Computed values

compound & space group & system & method & remark & result \\
\hline
amorphous In-Ga-Zn oxide (In:Ga:Zn = 3:1:2) & - & O atom (of those within 4 Å) whose 1s level changes most at an O vacancy holding one H (charge +1) & HSE06 ΔSCF on r2SCAN geometries & not checked against measurements; a learned potential made the glass; some sites aren't minima in HSE06; some sites include a lasting rearrangement of the glass & 1σ scatter in ΔEB(O 1s) over 19 sites 0.42 eV \\
(3 NH2 + 1 NH3) per 4 top Al atoms on AlN(0001) & - & reaction N-H* + RuCpEt(CO)2 → N-Ru(C5H5)(CO)2* + C2H6 (RuCpEt(CO)2 = dicarbonyl(cyclopentadienyl)(ethyl)ruthenium), cell footprint 1.00 nm² & rev-vdW-DF2//r2SCAN+rVV10 & not checked against measurements; the polar slab has an unscreened field & final-state energy with products adsorbed, relative to reactants at infinite separation 0.24 eV; net reaction energy with reactants and products at infinite separation 0.54 eV; product desorption energy 0.30 eV \\
EtOH adsorbed on bare Ge(100), with buckled dimers (p(2×2)) & - & coverage 0.78 per nm², intact & r2SCAN+rVV10 & this method missed its lab check & adsorption energy, defined as E(adsorbate/surface) − E(surface) − E(free adsorbate) -0.97 eV \\
reaction cymene* + O* → cyclo[C(CH(CH3)2)CHCHC(CH2)CHCH]* + OH* on Ru(0001) & - & cymene: p-cymene & harmonic transition-state theory on optB88-vdW//rev-vdW-DF2 & the same calculation in rev-vdW-DF2 missed its lab check on barriers & log10 of the forward rate constant in s⁻¹ at 200 °C, per site at unit coverages 0.5; log10 of the forward rate constant in s⁻¹ at 300 °C, per site at unit coverages 2.7; log10 of the forward rate constant in s⁻¹ at 400 °C, per site at unit coverages 4.3; 300 °C reverse rate constant per site at unit coverages, log10(k/s⁻¹) 4.0 \\
SiHI2* → SiI2* + H* on C49 TiSi2(021) (Si-terminated, a < c < b setting) & - & - & harmonic transition-state theory on r2SCAN+rVV10//rev-vdW-DF2 & the same calculation in rev-vdW-DF2 missed its lab check on barriers; the surface itself rearranges; a lower path, on which other bonds change too, may exist & log₁₀ of the forward rate constant kf (s⁻¹) at 200 °C 7.5; log₁₀ of the forward rate constant kf (s⁻¹) at 300 °C 8.4; log₁₀ of the forward rate constant kf (s⁻¹) at 400 °C 9.1 \\
the gas-phase reaction TaEtCl4 → TaEtCl3 + Cl & - & - & ωB97M(2)//PBE0-D3(BJ) & - & bond dissociation enthalpy at 298 K 377.1 kJ/mol \\
the reaction hfac* + N2H4* → Hhfac* + NH2NH* on Rh(111) & - & Hhfac: hexafluoroacetylacetone (enol), hfac: hexafluoroacetylacetonate & harmonic transition-state theory on RPBE//rev-vdW-DF2 & the saddle has no imaginary mode on a rigid slab & 300 °C reverse rate constant per site at unit coverages, log10(k/s⁻¹) 10.4 \\
gas-phase dissociative ionization e⁻ + Ta(NtBu)(NMe2) → Ta(NtBu)⁺ + NMe2 + 2 e⁻ & - & - & ωB97M-V//ωB97X-D3(BJ) & not checked against measurements; a ground state's spin is unsure; spin-contaminated & thermodynamic energy threshold E_thr at 0 K 10.55 eV \\
strontium-doped ZrO2 in the polar Pca2_1 phase, Sr on 3.12% of cation sites with compensating V_O on 1.56% of O sites & - & biaxially strained (+2%) (111) film, single Zr31SrO63 SQS, coherent polarization reversal, O-crossing path through Pbcm (cation planes traversed) & r2SCAN & the same calculation in r2SCAN+rVV10 missed its lab check; real films switch at far lower fields & intrinsic coercive field from the maximum slope of the switching path, forward 16.1 MV/cm; intrinsic coercive field from the maximum slope of the switching path, backward 14.8 MV/cm \\
an isolated pair of neutral Si and Rb atoms & - & lowest electronic state found, the interaction energy over the bare nuclei's repulsion & scalar-relativistic r2SCAN & not checked against measurements & Coulomb screening function at an internuclear distance of 0.5 Å 0.0718; Coulomb screening function at an internuclear distance of 0.6 Å 0.0487; Coulomb screening function at an internuclear distance of 0.7 Å 0.0343; Coulomb screening function at an internuclear distance of 0.8 Å 0.0254; Coulomb screening function at an internuclear distance of 0.9 Å 0.0195; Coulomb screening function at an internuclear distance of 1 Å 0.0150 \\
zirconia & Pca21 & point defect Mn_i & DD-RSH-CAM & a lower state may be missing; less sure for a partly filled d or f shell; this method missed its lab check & (+3/+4) transition level above the valence band 2.05 eV; (+3/+4) transition level below the conduction band 4.42 eV; (+2/+3) triple donor level above the valence band 2.88 eV; (+2/+3) triple donor level below the conduction band 3.59 eV; (+1/+2) double donor level above the valence band 5.00 eV; (+1/+2) double donor level below the conduction band 1.47 eV \\
loss of one O atom from adsorbed MoOF3 to the Mo(321) surface, leaving MoF3* and O* & - & - & rev-vdW-DF2 & this method missed its lab check & barrier height from the adsorbed reactant to the transition state 0.66 eV \\
amorphous InGaZnO4 (cooled at 270 K/ps) & - & Zn atom (bonded to 3 O; to 4 O without the defect; 2.53 Å from the defect) at an O vacancy holding two H (charge +2; as one H on metal and a hydroxyl; the missing O was bonded to 3 Zn; nearest metals Zn at 1.8 Å, Zn at 2.2 Å, Zn at 2.5 Å, Zn at 3.2 Å and In at 3.7 Å) & r2SCAN & not checked against measurements; a learned potential made the glass; without the cell's charged background, about 0.2 eV higher per unit of positive charge; with the core hole its sign may differ & ΔEB(Zn 1s, initial state) with respect to the pristine-film Zn average 0.86 eV; Zn 1s BE shift (initial state only, same atom, defective minus pristine) 0.97 eV \\
gaseous SiCl3CH3 & - & 10 Pa in 100 Pa of N2 & unimolecular rate theory on PBE0-D3(BJ) & the same calculation in ωB97M-V missed its lab check on main-group rates & log10(k_tot/s⁻¹) for one-step unimolecular decomposition at 100 °C -32.8; log10(k_tot/s⁻¹) for one-step unimolecular decomposition at 200 °C -22.8; log10(k_tot/s⁻¹) for one-step unimolecular decomposition at 300 °C -15.9; log10(k_tot/s⁻¹) for one-step unimolecular decomposition at 400 °C -10.9; temperature needed for one-step unimolecular decomposition at a total rate of 0.01 s⁻¹ 730 °C \\
Si-terminated bare CoSi2(111) surface (outermost trilayer Si-Co-Si) & - & C atom (bonded to 3 H and C) of intact adsorbed acetic acid, adsorbed at a surface density of 0.91 × 10¹⁴ per cm² & r2SCAN ΔSCF on r2SCAN+rVV10 geometries & not checked against measurements; at best metastable, as a reacted form is lower; the hole is probably overscreened in this small cell; a charge-transfer final state, so the main line may lie higher & work-function-corrected C 1s BE shift (adsorbate-free surface Φ added) relative to C bonded to 3 H and C in gas-phase AcOH -0.10 eV; final-state effect on the carbon 1s core-level shift from carbon bonded to 3 H and another C in an isolated AcOH molecule after vacuum-level alignment with the adsorbate-free surface's work function -1.89 eV \\
layered hexagonal (held flat) GaN with Sc on 25% of the cation sites & - & clamped to the wurtzite phase's (0001) plane at -3% biaxial strain, one quasi-random Ga36Sc12N48 cell & HSE06 on r2SCAN+rVV10 geometries & not checked against measurements & VBM relative to the wurtzite film's VBM (anion-aligned) 0.47 eV; anion-aligned CBM shift from the wurtzite film -0.36 eV \\
Zn impurity at the Σ7 (321)[-111] symmetric tilt grain boundary of face-centered cubic Cu & - & one solute per 0.96 nm² of boundary area & r2SCAN & only its sign was checked against measurements & Rice-Wang strengthening energy per solute atom (positive = strengthening, negative = embrittling), solute in its most stable site on either fracture surface -0.19 eV; solute-induced change in work of separation, with the solute at its most stable site on either fracture surface -0.03 J/m^2 \\
C2H4⁺ + GaCl3 + 2e⁻ fragmentation channel of gas-phase GaCl3(C2H4) under electron impact & - & - & PBE0-D3(BJ)//ωB97X-D3(BJ) & not checked against measurements & thermodynamic energy threshold E_thr at 0 K 10.69 eV \\
single Ru-for-Rh substitution 0.5 Å deep in Si-terminated RhSi(011) (MnP prototype) & - & shortest axis b, longest axis c & rev-vdW-DF2 & - & Ru height above the topmost atoms of the clean surface -0.51 Å; deviation of the ruthenium atom from the regular lattice position 0.03 Å; d_min(Ru–Si) 2.34 Å; d_min(Ru–Rh) 2.82 Å; AIM atomic charge q_Ru -0.82 e; maximum relaxation distance of any host atom 0.05 Å \\
the gas-phase dissociative electron attachment e⁻ + Si(NMe2)(OMe) → Si(NMe2) + OCH3⁻ & - & - & r2SCAN-D4//ωB97X-D3(BJ) & not checked against measurements & thermodynamic energy threshold E_thr at 0 K 2.91 eV \\
surface step NH3* + F* → NH2* + HF* on δ-Ni2Si(100) terminated by Ni, with Miller indices referred to axes b < a < c & - & - & harmonic transition-state theory on optB88-vdW//rev-vdW-DF2 & the same calculation in rev-vdW-DF2 missed its lab check on barriers & log10 of the forward rate constant in s⁻¹ at 200 °C, per site at unit coverages 0.6; log10 of the forward rate constant in s⁻¹ at 300 °C, per site at unit coverages 2.7; log10 of the forward rate constant in s⁻¹ at 400 °C, per site at unit coverages 4.2; 300 °C reverse rate constant per site at unit coverages, log10(k/s⁻¹) 11.6 \\
gas-phase dissociative ionization e⁻ + n-C3F7OCF=CF2 → CF2OCFCF2 + C2F5⁺ + 2 e⁻ & - & parent molecule: perfluoro(propyl vinyl ether) & ωB97M-V//ωB97X-D3(BJ) & - & thermodynamic energy threshold E_thr at 0 K 13.09 eV \\
bixbyite indium oxide & Ia-3 & H_i-O_i associate, charge -1, atom: In with 6 O at 2.03 to 2.22 Å, 4.2 Å from the defect & PBEsol ΔSCF on r2SCAN geometries & such values missed their lab check, which had only other elements & In 3d core-level shift relative to the same site in the perfect crystal -0.48 eV; ΔEB(In 3d) relative to the perfect-crystal In site average -0.51 eV \\
HCOOH on amorphous SiO2 bearing 4.1 nm⁻² F & - & associative (non-dissociative) adsorption at 0.69 nm⁻² & ωB97M-V//r2SCAN+rVV10 & not checked against measurements; one small patch, and a learned potential made the glass; the surface is metastable, as it has a lower form & adsorption energy, defined as E(adsorbate/surface) − E(surface) − E(free adsorbate) -0.52 eV \\
a-InGaO (In:Ga = 1:1) & - & O atom (bonded to 4 In; 2.96 Å from the defect) at interstitial H (charge -1; as a hydroxyl; nearest metals Ga at 2.4 Å, In at 2.6 Å, Ga at 2.9 Å, Ga at 3.0 Å and Ga at 3.1 Å) & HSE06 on r2SCAN geometries & such values missed their lab check; a learned potential made the glass; metals trap two of the electrons, and in HSE06 such forms are almost never as stable as charge +1; includes a lasting rearrangement of the glass & ¹⁷O C_Q 2.83 MHz \\
gaseous GeCl3(StBu) & - & - & PBE0-D3(BJ) & - & shortest Ge–Cl bond distance between the central atom and a ligand 2.127 Å; maximum centre–ligand Ge–Cl bond distance 2.139 Å; distance from the central Ge to the ligand S atom 2.174 Å; partial charge on the central Ge from IAO population analysis 0.92 e; Bader charge of the central Ge atom 1.82 e \\
F-adsorbed InP(110) (θ = 16.3 F/nm², initially adsorbate-free surface) & - & removal of one surface atom as InF3(g), simulation cell with a 1.47 nm² cross-section parallel to the surface & RPBE//r2SCAN+rVV10 & not checked against measurements; a rebuilt layer, which a real surface needn't reach; an upper bound & lowest removal energy found among the sites, with any ligands supplied by the surface 1.88 eV \\
α-gallium oxide & R-3c & point defect Hf_Ga, charge +1, defect conc. 1E20 cm-3, w/o free-carrier scattering & PBEsol (partly with r2SCAN force constants) + T-matrix and Boltzmann transport & the same calculation in r2SCAN missed its lab check on dopants that give free carriers; the defect's scattering is probably a little low & mode-averaged phonon-defect scattering rate at ν = 1.5 THz 1.5 ns⁻¹; mode-averaged phonon-defect scattering rate at ν = 2 THz 8.0 ns⁻¹; mode-averaged phonon-defect scattering rate at ν = 3 THz 160 ns⁻¹; mode-averaged phonon-defect scattering rate at ν = 4 THz 68 ns⁻¹; mode-averaged phonon-defect scattering rate at ν = 6 THz 58 ns⁻¹; mode-averaged phonon-defect scattering rate at ν = 8 THz 110 ns⁻¹ \\
gaseous IrCp(CO)(NH3) & - & - & PBE0-D3(BJ) & - & molecular dipole moment 4.96 D; HOMO energy level -4.62 eV; calculated ΔE_HOMO-LUMO 3.67 eV; ZPE 346.9 kJ/mol; S°(298 K) 413 J/(mol K); harmonic IR peak position of the most intense band 2019 cm^-1 \\
gas-phase reaction SnMe3(vinyl) → SnMe3 + vinyl & - & - & ωB97M(2)//PBE0-D3(BJ) & not checked against measurements & bond dissociation enthalpy at 298 K 330.1 kJ/mol \\
monoclinic HfO2 & P21/c & Mg on Hf's site, net spin 1 μB at charge -1 and 0 μB at charge -2 & HISS & one charge is never the lowest (negative U); such values missed their lab check & lattice relaxation energy in charge state -1, starting from the relaxed structure of charge state -2 1.46 eV; Huang–Rhys factor in charge state -1, starting from the geometry of charge state -2 42; effective phonon energy ħΩ in charge state -1, along the -1/-2 configuration coordinate 31 meV; lattice relaxation energy in charge state -2, starting from the relaxed structure of charge state -1 1.56 eV; Huang–Rhys factor in charge state -2, starting from the geometry of charge state -1 41; effective phonon energy ħΩ in charge state -2, along the -1/-2 configuration coordinate 34 meV \\
wurtzite zinc oxide & P63mc & point defect N_i, charge +2, spin 1/2, about Cs symmetry, nucleus: N with 2 O at 1.33 to 1.36 Å and 1 Zn at 1.97 Å, part of the defect and with the most spin & PBEsol on HSE06 geometries & this charge is never the stable one & isotropic ¹⁴N hfcc 26.9 MHz; dipolar hyperfine coupling T of ¹⁴N (A∥ = A_iso + 2T) 36.3 MHz; ¹⁴N nuclear quadrupole coupling constant 5.01 MHz; atomic spin population (Voronoi partitioning) 0.596 electrons \\